{"formula": "C5 Hf1 Ta2 V2", "sg": "R3m, no. 160", "case": "neutral carbon-site vacancy (v_C) (next to 6 Ta), calculated in a cell of 40 atoms", "xc": "DFT-PBEsol", "D(E) averaged from about 0.4 eV below to about 0.4 eV above EF [states/eV per atom]": 0.395}
{"formula": "C4 N1 O1 Zr6", "sg": "C2/m, no. 12", "xc": "DFT-HSE06", "D(E) averaged from about 0.4 eV below to about 0.4 eV above EF [states/eV per atom]": 0.210, "energy of mixing ΔE_mix (reference states: Zr₆C₅O and Zr₆N₅O, both in space group C2/m) [meV per atom]": -23.39}
{"formula": "Re2 S1 Se7 W2", "sg": "P1, no. 1", "xc": "r2SCAN+rVV10", "D(E) averaged from about 0.4 eV below to about 0.4 eV above EF [states/eV per atom]": 0.369}
{"formula": "Ge2 Ni3 Ti1", "sg": "P6₃/mmc, no. 194", "xc": "r2SCAN+rVV10", "D(E) averaged from about 0.4 eV below to about 0.4 eV above EF [states/eV per atom]": 0.680}